Computed values

Hg3BiSbS2Cl8 (Cm) / rVV10 / formation enthalpy -0.85 eV/atom
ScNb2VB4 (Amm2) / MACE-MPA-0 (machine-learned potential) / formation enthalpy -0.68 eV/atom